Calculated properties

According to GGA-PBEsol, the (11-20) facet of Cd<sub>4</sub>HgSe<sub>5</sub> (space group R3m) (4.3 Å thick layer) has a valence band maximum below the vacuum level of 5.63 eV.
At the HSE level, the (010) facet of HgZn<sub>3</sub>STe<sub>3</sub> (space group Amm2) (17.0 Å thick layer) shows a valence band maximum below the vacuum level of 5.71 eV.
At the r²SCAN level, the (010) facet of CdZn<sub>4</sub>S<sub>2</sub>Te<sub>3</sub> (space group Cm) (4.2 Å thick layer) shows a valence band maximum below the vacuum level of 5.87 eV.
At the vdW-DF-C09 level, a sheet of ScInSnF6 (space group P3) (2 layers) (remark: doubtful) shows a valence band maximum below the vacuum level of 7.60 eV.
According to r2SCAN+D4, the (100) facet of Mg<sub>2</sub>Cd<sub>3</sub>Se<sub>2</sub>Te<sub>3</sub> (space group I-4m2) (6.7 Å thick layer) has a valence band maximum below the vacuum level of 5.75 eV.
At the r²SCAN level, the (100) facet of In<sub>2</sub>Ga<sub>3</sub>As<sub>3</sub>Sb<sub>2</sub> (space group Imm2) (8.5 Å thick layer) shows a valence band maximum below the vacuum level of 4.92 eV.
At the r²SCAN level, the (010) facet of TiRuO<sub>3</sub> (space group P2<sub>1</sub>/m) (11.0 Å thick layer) shows a valence band maximum below the vacuum level of 4.27 eV.
At the LDA level, the (010) surface of Hg2Zn3Te5 (space group Cm) (6.6 Å film) shows a valence band maximum below the vacuum level of 5.28 eV.
At the MS1 level, the (100) facet of SnSe<sub>3</sub> (space group P2<sub>1</sub>/m) (11.2 Å thick layer) shows a valence band maximum below the vacuum level of 4.86 eV.
According to GGA-PBEsol, the (100) surface of SrAl2Te4 (space group P4/nbm) (12.3 Å film) has a valence band maximum below the vacuum level of 5.52 eV.
According to HSE, the (11-20) facet of MgCd<sub>2</sub>Hg<sub>2</sub>Te<sub>5</sub> (space group R3m) (9.2 Å thick layer) has a valence band maximum below the vacuum level of 5.68 eV.
According to r2SCAN+D3(BJ), a two-dimensional structure of Sb<sub>4</sub>STe<sub>5</sub> (space group Cm) (2-layer stack) (remark: doubtful) has a valence band maximum below the vacuum level of 4.62 eV.
At the r²SCAN level, the (100) facet of BaAgBi (space group P4/nmm) (10.0 Å thick layer) shows a valence band maximum below the vacuum level of 3.12 eV.
At the r2SCAN+D3(BJ)-ATM level, a neutral selenium monovacancy (site 2 of 3) in a sheet of WMoSSe<sub>3</sub> (simulation box of 36 atoms) (remark: doubtful) shows a valence band maximum below the vacuum level of 5.72 eV.
According to GGA-PBEsol, the (100) surface of Cs2OsO2Cl4 (space group I4/mmm) (3.6 Å film) has a valence band maximum below the vacuum level of 5.62 eV.
At the HISS+SOC level, the (100) facet of SrAgTaS<sub>4</sub> (space group P2<sub>1</sub>/m) (11.8 Å thick layer) shows a valence band maximum below the vacuum level of 6.78 eV.
At the r²SCAN level, the (010) facet of Ga<sub>3</sub>Al<sub>2</sub>P<sub>5</sub> (space group Imm2) (9.6 Å thick layer) shows a valence band maximum below the vacuum level of 5.82 eV.
At the GGA-PBEsol level, the (001) facet of SnN<sub>2</sub> (space group Pa-3) (12.7 Å thick layer) shows a valence band maximum below the vacuum level of 4.08 eV.
According to r²SCAN, the (001) facet of Gd2S3-type Y<sub>2</sub>O<sub>3</sub> (space group Pnma) (6.4 Å thick layer) has a valence band maximum below the vacuum level of 7.55 eV.
According to r2SCAN+SOC, the (110) facet of BaMgH<sub>4</sub> (space group Cmcm) (7.9 Å thick layer) has a valence band maximum below the vacuum level of 3.62 eV.
According to r2SCAN+SOC, the (110) facet of Zn<sub>3</sub>S<sub>2</sub>Se (space group Cmc2<sub>1</sub>) (11.3 Å thick layer) has a valence band maximum below the vacuum level of 6.22 eV.
According to optPBE-vdW, the (010) surface of Mg2TaN3 (space group C2/m) (9.2 Å film) has a valence band maximum below the vacuum level of 4.74 eV.
According to HSEsol, a sheet of Po3Bi2 (space group R-3m) (2 layers) has a valence band maximum below the vacuum level of 5.00 eV.
At the rVV10 level, a two-dimensional structure of Sb<sub>2</sub>STe<sub>2</sub> (space group P2/m) (3-layer stack) shows a valence band maximum below the vacuum level of 5.07 eV.